Computed values

1. bilayer of MoSSe (Se-Mo-S from the bottom) on MoSe2 in AbA AbA stacking, site order bottom to top, uppercase = anion, coherently strained layers: rev-vdW-DF2 (remark: not checked against measurements; sensitive to the choice of valence shells) energy relative to AbA BcB stacking 71.40 meV per unit cell, vertical distance between the nearest atomic planes of adjacent layers 3.794 Å
2. a parallel bilayer of WSe2 in AbA AbA stacking, at +4% biaxial strain, sites lettered from the bottom, anions in capitals: optB86b-vdW (remark: not checked against measurements; sensitive to the choice of valence shells) energy relative to AbA BcB stacking 83.67 meV per unit cell, vertical distance between the nearest atomic planes of adjacent layers 3.798 Å